Formula  Symmetry  Case  Functional  Remark  Result  measured
tetragonal Hf2ZrTiO8  I-4  neutral vacant titanium site (Va_Ti), simulation box of 48 atoms  PW91  -  total magnetization of the cell 4 μ_B; largest single-site spin moment (m_max) 0.754 μ_B  -
monoclinic Sc2GeSiO7  Cm  -  MACE-MPA-0 (machine-learned potential)  -  Hill shear modulus 59.85 GPa; Young's modulus (Voigt–Reuss–Hill average) 158.2 GPa; Voigt-Reuss-Hill Poisson ratio ν_VRH 0.322; isotropic aggregate VP 7.852 km s⁻¹; polycrystalline shear wave velocity 4.022 km s⁻¹; Debye temperature (elastic) 580.3 K  -
ZrPtSi2  Pmn21  (100) surface, 4.1 Å film  GGA-PBEsol  doubtful: it includes the strain energy of another functional's geometry  E_surf 1.46 J/m²  -
KSrNbPO6  F-43m  neutral H interstitial, 40-atom cell, from the pure elements  GGA-PBEsol  -  defect formation enthalpy ΔHf 1.68 eV  -
cubic SiSn  F-43m  -  HSE06@PBE  -  calculated VBM–CBM gap 0.92 eV  -
Nb3Cl8  P-3m1  sheet, 2 layers  PBE+D3(BJ)  -  work function 4.55 eV  -
Sn4SiCGe4  Imm2  -  GGA-PBEsol  -  mean nearest-neighbour distance of Sn 2.411 Å  -
hexagonal VSi2  -  (0001)-oriented surface, 4.2 Å thick film  r²SCAN  -  work function 4.35 eV  VSi2 (P6222): work function 3.2 eV (298 K)
PbGeSe2  -  sheet  GGA-PBE  doubtful  valence band maximum below the vacuum level 5.29 eV  -
monoclinic W3Ge2Si4  C2/m  -  SCAN  doubtful: it includes the strain energy of another functional's geometry  enthalpy of formation -0.14 eV per atom  -
orthorhombic HfTiSi4  F222  -  GGA-PBE  -  lattice parameter a 4.935 Å; lattice constant b 8.451 Å; unit-cell edge length c 8.773 Å  -
Bi3SbTe3Se3  -  sheet  DFT-LDA  -  EA 4.98 eV  -